Computed values

Compound & Case & Functional & Remark & Result \\
\hline
reaction AlH2(Me-amd)* → AlH(Me-amd)* + H* on Al-terminated NiAl(100) & Me-amd: N,N'-dimethylacetamidinate & optB88-vdW//rev-vdW-DF2 & this method puts whole depositions too far uphill & reaction energy (each species adsorbed separately) 0.06 eV \\
otherwise clean Si$_{0.5}$Ge$_{0.5}$(001)(2×1) of an unrelaxed epilayer lattice-locked to silicon, −2.0% biaxial strain & reaction SnH3* → SnH2* + H* (decomposition of an adsorbed fragment; the group's H moves to a surface Si atom that is three or more bonds from its site, and its Sn atom bonds to a surface Si atom that is two bonds from its site) at the two atoms of one dimer (Si-SnH3 and Si-H), in-plane supercell area 2.36 nm² & r²SCAN+rVV10 & not checked against measurements; a state with two lone dangling bonds may have a lower, spin-polarized form; one random arrangement of the alloy & reaction energy -1.13 eV \\
NiSi(010) surface step CH$_3$C(CH$_2$)NCHCH(ad) → CH$_2$C(CH$_2$)NCHCH(ad) + H(ad) (Ni/Si-terminated, cell edges b < a < c) & - & r²SCAN+rVV10//rev-vdW-DF2 & not checked against measurements & reaction energy (each species adsorbed separately) -0.30 eV \\
otherwise unpassivated Ge(001)-(2×1) & reaction SH* → S* + H* (decomposition of an adsorbed fragment; the group's H moves to a surface Ge atom that is two bonds from its site, and its S atom bonds to a surface Ge atom that is bonded to its site) at the two atoms of one dimer (Ge-SH and Ge-H), in-plane supercell area 2.56 nm² & rev-vdW-DF2//r²SCAN+rVV10 & not checked against measurements & reaction energy -0.01 eV \\
the reaction Rh(EtCp)(cod)* + O* → Rh(cyclo[C(CHCH3)CHCHCHCH])(cod)* + OH* on Rh(211) & cod: 1,5-cyclooctadiene & RPBE//rev-vdW-DF2 & this method puts whole depositions too far uphill; an adsorbate's ring lies on the surface, and has nearly left its metal; a bond is so stretched that an adsorbate may be little more than its pieces & reaction energy (each species adsorbed separately) -1.32 eV \\
AlH(CH$_3$)$_2$(ad) → Al(CH$_3$)$_2$(ad) + H(ad) on Al/Ir-terminated IrAl(110) precovered with 3.9 × 10¹⁴ Al atoms/cm² & slab cell with a surface area of 1.02 nm² & optB88-vdW//rev-vdW-DF2 & this method puts whole depositions too far uphill; it may split as it lands & reaction energy (each species adsorbed separately) -0.79 eV \\
hydroxylated (101) surface of α-cristobalite SiO$_2$, 4.9 OH nm⁻², all single silanols & reaction O-AlEt2* + O3 → O-AlEt(OOOEt)* (oxidant's insertion; following O-H* + AlEt3 → O-AlEt2* + C2H6; the grafted Al is bonded to one O and one OH of the surface), in-plane supercell area 1.63 nm² & r²SCAN+rVV10 & not checked against measurements & reaction energy (from the separated reactants to the product) -3.93 eV; reaction energy (from the separated reactants to the product, at the best site found) -4.12 eV \\
reaction Al(dmap)Cl2* → Al(dmap)Cl* + Cl* on Al/Cu-terminated η2-CuAl(001) (axes b < c < a) & dmap: 1-dimethylamino-2-propoxide & r²SCAN+rVV10//rev-vdW-DF2 & this method puts whole depositions too far uphill & reaction energy (each species adsorbed separately) 0.01 eV \\
reaction of Mo(acac)2* with H* to form Mo(acac)* and Hacac* on the Mo(111) surface & Hacac: acetylacetone (enol), acac: acetylacetonate & rev-vdW-DF2 & this method puts whole depositions too far uphill & reaction energy (each species adsorbed separately) 0.88 eV \\
the reaction Ru(dmpd)2* → Ru(dmpd)* + dmpd* on Ru(10-11) & dmpd: 2,4-dimethylpentadienyl & RPBE//rev-vdW-DF2 & this method puts whole depositions too far uphill & reaction energy (each species adsorbed separately) -2.94 eV \\
dissociation of adsorbed CH$_3$C(CH)NCCHN into adsorbed CH$_2$C(CH)NCCHN and H on the Co/Si-terminated CoSi$_2$(110) surface & - & optB88-vdW//rev-vdW-DF2 & not checked against measurements & reaction energy (each species adsorbed separately) 0.47 eV \\
Co(0001) clean surface & reaction W(CO)5* → W(CO)4* + CO* (further dissociation; following W(CO)6 → W(CO)5* + CO*; the grafted W is bonded to three Co of the surface), in-plane supercell area 0.84 nm² & r²SCAN+rVV10 & not checked against measurements; the initial surface has a lower form & reaction energy 0.09 eV; reaction energy (to the product, at the best site found) -0.15 eV \\
CHCHCCHCCH* → CHCCHCCH* + CH* on Ir(100) & - & optB88-vdW//rev-vdW-DF2 & not checked against measurements & reaction energy (each species adsorbed separately) -0.06 eV \\
the reaction SiH4* + Br* → SiH3* + HBr* on Si-terminated NbSi2(10-12) precovered with 6.5 Br per nm² & 1.53 nm² cell & rev-vdW-DF2 & not checked against measurements; the surface itself rearranges & reaction energy (each species adsorbed separately) 0.42 eV \\
α-AlF3(01-12) at its fivefold site & ligand transfer F* + BCl3 → Cl* + BFCl2, which hands Cl to a top Al atom (originally bonded to 5 F; already with 1 Cl in place of as many F), 1.92 nm² cell & rev-vdW-DF2//r²SCAN+rVV10 & not checked against measurements; other bonds change too; the ligand ends on another atom & reaction energy (from the most strongly bound state found to the separated products) 0.91 eV \\
Cl transfer from adsorbed SiCl$_2$ to the Mo/Si-terminated tetragonal MoSi$_2$(110) surface to give SiCl* and Cl* & - & optB88-vdW//rev-vdW-DF2 & not checked against measurements & reaction energy (each species adsorbed separately) -0.32 eV \\